Calculated properties

| Formula | Symmetry | Case | Method | Remark | Result |
|---|---|---|---|---|---|
| rhodium solute at the Σ5 (210)[001] coincidence-site-lattice symmetric tilt boundary in bcc molybdenum | - | one solute atom per 0.89 nm² | PBEsol | only its sign in r2SCAN was checked against measurements; the fracture surfaces are metastable | free-surface minus interface segregation energy per solute atom (Rice-Wang, negative = embrittling), with the most stable site on either fracture surface -0.36 eV |
| hexagonal BN | - | complex of a silicon substitutional on boron and a carbon substitutional on boron (Si_B–C_B), at the measured lattice, charge +1, spin 1/2, about C1 symmetry, nucleus: N with 2 B at 1.41 to 1.44 Å and 1 Si at 1.68 Å, 1.68 Å from the atom with the most spin | PBEsol on HSE06 geometries | - | a_iso(¹⁴N) 14.8 MHz; axial part b of the ¹⁴N hyperfine interaction (A∥ = a_iso + 2b) 3.53 MHz; ¹⁴N quadrupole coupling constant e²qQ/h -1.30 MHz; Voronoi atomic spin population ρ 0.066 electrons |
| amorphous In-Zn oxide (In:Zn = 1:5) | - | O atom (bonded to 1 In and 4 Zn at 1.93 to 2.33 Å), defect-free, quenched sample 3 | r²SCAN with semicore states | such values missed their lab check; a learned potential made the glass | ¹⁷O quadrupolar coupling constant C_Q -1.54 MHz |
| GeSe₂ with an amorphous structure | - | one CO2 molecule, at one cell's bottleneck, centred 2.28 Å from the nearest atom of the undisturbed glass, closest contact O to Se 3.00 Å | r²SCAN+rVV10 | not checked against measurements; a learned potential made the glass | permeation barrier (highest point on the lowest-barrier path through the glass, relative to the free gas) 0.41 eV; migration barrier from the lowest-energy site to the highest saddle point on the most favorable path through the glass 0.83 eV; ZPVE contribution to the permeation energy barrier 0.02 eV |
| alpha-quartz SiO2 | P3221 | Sn on Si's site next to interstitial Cu, charge 0, spin 1/2, about C1 symmetry, nucleus: O with 1 Si at 1.59 Å and 1 Sn at 1.97 Å, 1.97 Å from the atom with the most spin | HSE06 | this charge is never the stable one | ¹⁷O principal hyperfine coupling constant (smallest in magnitude) -89.4 MHz; ¹⁷O A-tensor eigenvalue of intermediate magnitude -89.7 MHz; ¹⁷O A-tensor eigenvalue of largest magnitude -160 MHz; core spin-polarisation contribution to A_iso(¹⁷O) 17.9 MHz |
| an O vacancy near the interface of amorphous Hf0.5Zr0.5O2 on amorphous SiO2 | - | 1.9 Å into the amorphous Hf0.5Zr0.5O2 from interface 1, total charge +1, reaction: H in the O vacancy → the vacancy + H on a nearby anion | HISS | one path at one site in one model; not checked against measurements | activation barrier in the forward direction 3.05 eV |
| trigonal Ta₂N | P3̄1m | iron diffusion by exchange with a vacancy, on Ta's site, paired with a vacancy of Ta | r²SCAN | - | q_Bader(Fe) at the transition state 0.32 e; local magnetic moment on Fe in the transition state 2.57 Bohr magnetons; defect relaxation volume in the saddle-point configuration -5.9 Å^3; minimum Fe-N distance at the transition state 2.09 Å; minimum Fe-Ta distance at the transition state 2.53 Å |
| cubic NbN | Fm3̄m | under a constant hydrostatic pressure of 8 GPa, in shear on (110) along [1-10], other stresses relaxed, stress and strain counted from the hydrostatic state | r²SCAN | in r2SCAN the structure is unstable, or nearly so, even before it's strained | strain enthalpy at 1.4% shear strain 2.0 meV per atom; strain enthalpy at 3.5% shear strain 12.0 meV per atom; strain enthalpy at 7% shear strain 45.5 meV per atom; strain enthalpy at 10.5% shear strain 97.1 meV per atom; strain enthalpy at 14% shear strain 160.4 meV per atom; strain enthalpy at 17.5% shear strain 230.5 meV per atom |
| a-InGaZnO (In:Ga:Zn = 2:3:1) | - | O atom (bonded to 1 In and 2 Ga; 3.93 Å from the defect) at an O vacancy (charge +2; the missing O was bonded to 3 In; nearest metals In at 2.2 Å, In at 2.4 Å, In at 2.7 Å, Ga at 2.8 Å and Zn at 3.3 Å) | HSE06 on r²SCAN geometries | such values missed their lab check; a learned potential made the glass; the sign means little, as η is near 1 | ¹⁷O quadrupolar coupling constant C_Q -5.84 MHz |
| a-InGaZnO (In:Ga:Zn = 1:4:1) | - | O atom (neighbours Ga at 1.85 Å (which has 4 O), Ga at 1.90 Å (5 O), In at 2.12 Å (6 O); 3.77 Å from the defect) at an O vacancy (charge +2; the missing O was bonded to 2 Ga and 1 Zn; nearest metals Zn at 2.0 Å, Ga at 2.4 Å, Ga at 3.0 Å, Zn at 3.5 Å and In at 3.6 Å) | r²SCAN with half a core hole | such values missed their lab check; a learned potential made the glass | O K-edge XAS onset shift vs. the same atom in the defect-free structure -0.67 eV; defect-induced shift of the same atom's O K-edge absorption centroid 0.93 eV |
| planar-constrained hexagonal h-GaN with 16.7% of the cations replaced by Zn and 16.7% by Hf | - | clamped to the wurtzite phase's (0001) plane at +2% biaxial strain, one quasi-random Ga32Zn8Hf8N48 cell | PBEsol | not checked against measurements | energy relative to the wz film 268.2 meV per formula unit |
| a-InGaZnO (In:Ga:Zn = 2:1:3) | - | Zn atom (bonded to 4 O; 3.63 Å from the defect) at interstitial H (charge -1; as H on metal; nearest metals Zn at 1.7 Å, Zn at 1.7 Å, Zn at 2.5 Å, Zn at 2.7 Å and In at 3.0 Å) | r²SCAN | not checked against measurements; a learned potential made the glass; usually not the lowest form at this charge; includes a lasting rearrangement of the glass; without the cell's charged background, about 0.2 eV higher per unit of positive charge; with the core hole its sign may differ | initial-state Zn 1s core-level binding energy shift relative to the Zn average in the defect-free film -0.20 eV; initial-state Zn 1s core-level binding energy shift relative to the same atom in the defect-free structure 0.23 eV |